crystal, case, method, remark, d_max(Xe) below the top atom of the target (negative above it) [Å], smallest projectile–Pt internuclear distance during the collision [Å], energy of the most energetic Pt recoil in the target [eV]
clean Pt(111), "one impact of a neutral 14.3 eV Xe atom, approach at 45° from perpendicular, extrapolated incoming path passing two first-layer Pt atoms at 0.92 and 1.05 Å, target temperature 0 K", r²SCAN molecular dynamics, "one trajectory, not a mean", -1.79, 1.95, 5.94